First-principles data

LDA predicts that Co2Pt [I4/mmm] has an average DOS within approximately ±0.4 eV of the Fermi level of 1.167 states/eV per atom, a spin polarization near EF of -38.81 % and a maximum local spin moment of 1.677 μB.

r²SCAN predicts that La3Pd4 [P21/m] has a cell length a of 4.089 angstrom, a lattice parameter b of 15.22 angstrom and a length of lattice vector c of 5.728 angstrom.

r2SCAN+D3(BJ) predicts that a sheet of Hf3TiS2Se6 [C2] (2 layers) has an ionization potential of 5.91 eV.

r²SCAN gives MnFeGa (110) [I4mm] (film thickness 7.3 Å) a net spin moment of 2.18 μB/atom.

GGA-PBEsol gives Ir8In [I4/mmm] (remark: without LO-TO splitting) an ω_max(Γ) of 206 cm⁻¹.

rev-vdW-DF2 predicts that a neutral H interstitial in PbSnSTe [P-1] (32-atom cell, from the pure elements) (remark: doubtful: it includes the strain energy of another functional's geometry) has an energy of formation of 1.10 eV.

r2SCAN+rVV10 gives Li2IrCl6 [R-3] an atomic volume of 20.5 A^3/atom.

r²SCAN gives an Ag-on-Zn substitution (site 3 of 3) in La2CuZn4Ga3 [C222] (substitution level 1/12) a ΔE_sub of 0.34 eV.

r2SCAN+rVV10 gives La8GeSe7 [I4/mmm] an average DOS within approximately ±0.4 eV of the Fermi level of 0.520 states/eV per atom.

HSE12 predicts that a slab cut parallel to the (100) plane of Cs2MoOF5 (t_film ≈ 10 Å, surface ∥ parent {110}_cubic, outermost F → Br) has a maximum local spin moment of 0.557 μB.

HSE predicts that IrCoCuAl (110) [F-43m] (film thickness 8.2 Å) (remark: doubtful: it includes the strain energy of another functional's geometry) has a surface energy γ of 1.69 J m-2.

WC predicts that CaAgAl6 [P4/mmm] has an average DOS within approximately ±0.4 eV of the Fermi level of 0.270 states/eV per atom.